DFT results

| Crystal | Space group | Case | Method | Remark | Result |
|---|---|---|---|---|---|
| NiSi | Pnma, #62 | magnesium diffusing by the vacancy mechanism, Si-site species + V_Si pair, cell setting with b < a < c | PBEsol on r2SCAN geometries | not checked against measurements; an upper bound; activation energies built on it missed their lab check | migration barrier Em (∥ [010]) 1.49 eV; upper bound on the 3D migration barrier 1.95 eV; highest saddle-point energy for solute jumps, relative to the most stable solute–vacancy pair 0.34 eV |
| clean (110) surface of tungsten | - | Mo(CO)6 adsorbed on a full inhibitor layer of hexafluoroacetylacetone (enol) (bound by Hhfac → C5HO2F6* + ½ H2; 2.0 per nm²), lateral cell area 1.48 nm², under 10 Pa of gas | transition-state theory on r2SCAN+rVV10 | not checked against measurements; with estimated vibrations | log10(equilibrium coverage) of the molecularly adsorbed species at 250 °C, as a fraction of sites and with reactions neglected -7.5 |
| wurtzite InN | P63mc | interstitial F | DD-RSH-CAM | an unsure finite-size correction; a lower state may be missing; this method missed its lab check | E(+/-) - E_VBM 0.28 eV; E_CBM - E(+/-) 0.40 eV |
| monoclinic HfO2 | - | aluminum–nitrogen complex (Al_Hf–N_O), charge -1, spin 1/2, on the O site with 3 Hf at a mean 2.08 Å, about C1 symmetry, nucleus: Al with 5 O at 1.85 to 2.12 Å and 1 N at 1.99 Å, part of the defect, 1.99 Å from the atom with the most spin | r2SCAN on HSE06 geometries | this charge is never the stable one | e²qQ/h of ²⁷Al 4.47 MHz; net spin within the atom's Voronoi cell -0.006 electrons |
| rutile TiO2 | - | (001) film strained 25% of the way to the lattice of RuO2, space group P42/mnm, the ideal rutile cell's axes a ≤ b, single domain at 0 K and fixed strain | LDA | the same calculation in r2SCAN+rVV10 missed its lab check; functionals disagree over twofold along one direction; undoped rutile TiO2 comes out much too soft | mean zero-frequency dielectric permittivity ε(0) 206; out-of-plane static κ 279; static k-value in the a direction 170; static κ along the b axis 170; total (ionic + electronic) dielectric constant in the c direction 279 |
| β-Si3N4 | - | substitutional yttrium on the silicon site (Y_Si) | DD-RSH-CAM | this method missed its lab check on levels | no-phonon line energy for electron trapping by the defect in charge state 0 5.57 eV; lattice reorganization energy λ (e⁻ capture, initial q = 0) 2.35 eV; vertical emission energy for radiative electron capture by the 0 state 3.22 eV; luminescence band width at 300 K for capture of an electron by the defect with charge 0 0.98 eV |
| amorphous oxide of In and Ga in the atomic ratio 1:5 | - | O atom (neighbours Ga at 1.87 Å (which has 4 O), Ga at 1.90 Å (5 O), Ga at 1.93 Å (4 O); 2.35 Å from the defect) at interstitial H (charge -1; as H on metal; nearest metals Ga at 1.7 Å, Ga at 1.8 Å, Ga at 2.3 Å, Ga at 2.8 Å and In at 3.3 Å) | r2SCAN ΔSCF | not checked against measurements; a learned potential made the glass; usually not the lowest form at this charge; without the cell's charged background, about 0.2 eV higher per unit of positive charge | O 1s core-level shift (CLS) from the mean O binding energy in the pristine film -0.13 eV |
| methylated amorphous SiO2 (a model of SiOCH), with 2.8 Si-CH3 and 1.4 OH per nm² | - | 1,3-dimethylimidazol-2-ylidene adsorbed, 1.45 nm² cell | rev-vdW-DF2//r2SCAN+rVV10 | not checked against measurements; one patch of a glass that a learned potential made; the slab may have a lower form | E_ads of the molecule (negative = bound) -1.23 eV |
| H2O adsorbed on Ge(100)-(2×1) with one SH and one H per dimer, all SH on the same side of the row | - | molecularly adsorbed at 0.78 per nm² | HSE06-D3//r2SCAN+rVV10 | not checked against measurements | binding energy to the surface (negative if bound) -0.42 eV |
| isolated system of one neutral sulfur atom and one neutral krypton atom | - | lowest potential curve found, separated-atom asymptote set to zero | scalar-relativistic LDA | not checked against measurements | potential energy of interaction with the atoms 0.5 Å apart 1148.6 eV; potential energy of interaction with the atoms 0.6 Å apart 642.3 eV; potential energy of interaction with the atoms 0.7 Å apart 391.2 eV; potential energy of interaction with the atoms 0.8 Å apart 255.5 eV; potential energy of interaction with the atoms 0.9 Å apart 171.1 eV; potential energy of interaction with the atoms 1 Å apart 114.3 eV |
| sapphire (Al2O3) | - | substitutional arsenic on the aluminum site (As_Al), charge -1, spin 1/2, about C3 symmetry, nucleus: O with 3 Al at 1.82 to 1.92 Å and 1 As at 1.98 Å, 1.98 Å from the atom with the most spin, mean of 3 alike | r2SCAN on HSE06 geometries | - | CQ(¹⁷O) 1.69 MHz; net spin within the atom's Voronoi cell 0.030 electrons |
| strontium- and titanium-codoped wurtzite GaN, with 8.33% and 8.33% of cation sites occupied, respectively | - | cell and ions relaxed to zero stress, single Ga40Sr4Ti4N48 SQS cell | PBEsol | the same calculation in r2SCAN+rVV10 missed its lab check | in-plane optical dielectric constant (perpendicular to c) 6.48; extraordinary component of the high-frequency dielectric tensor, E ∥ c 6.77 |